Computed values

With DFT-r2SCAN, we obtain for L10 IrTi an electronic DOS at the Fermi energy of 0.93 per eV per atom.